Calculated properties

Compound, Symmetry, Theory, Energy of formation [eV per atom]
Al3Ga2NiSc3, #189, DFT (r2SCAN), -0.75